| Crystal | Symmetry | Method | Result | lab value |
|---|---|---|---|---|
| Hg7K2 | P-3m1, trigonal | r2SCAN meta-GGA | D_calc 9.30 g cm⁻³; formation energy with respect to competing phases -12 meV/atom; cohesion energy 0.80 eV atom⁻¹; total DOS at the Fermi energy 0.32 per eV per atom | - |
| VOBrCl | C2 | r²SCAN+rVV10 | electron DOS mass 7.30 m0; smallest principal value of the conduction-band effective mass tensor 0.73 m0; energy separation to the next conduction band at the CBM 0.02 eV; m*_DOS,h 19.19 m0; smallest principal effective mass of holes 9.17 m0; energy separation between the highest and second-highest valence bands at the VBM k-point 0.16 eV | - |
| B3KO8W | P1, triclinic | HSE06 hybrid DFT | calculated direct gap E_g^dir 4.57 eV | - |
| copper(I) phosphide | P63/mmc, hexagonal | r²SCAN+rVV10 | maximum directional plasma frequency ω_p,max 2.83 eV; difference between the maximum and minimum plasma frequencies 0.50 eV | - |
| B8 barium oxide | - | r2SCAN meta-GGA | clamped-ion dielectric permittivity ε(∞) 4.18; frequency of the softest optical mode at the Brillouin-zone center 79 cm^-1; highest optical phonon frequency for q → 0 including the nonanalytic term 432 cm^-1; average frequency ω_avg of the polar lattice vibrations 162 cm^-1 | BaO (Fm-3m): electronic permittivity 3.9 (square of refractive index) |
| Br2InOSc | Cmcm, orthorhombic | r²SCAN+rVV10 | formation energy -2.03 eV atom⁻¹ | - |
| I6LuNa3 | C2, monoclinic | HSE06 hybrid DFT | calculated electronic band gap 4.43 eV | - |
| cotunnite-type thorium dioxide | - | an independent-particle absorption spectrum (r²SCAN, shifted to HSE06's gap) | polarization anisotropy of the absorption onset 0.10 eV; linear absorption coefficient at a wavelength of 589 nm 0.00 per μm; birefringence Δn at 589 nm 0.025; calculated optical absorption edge minus bandgap 0.45 eV | - |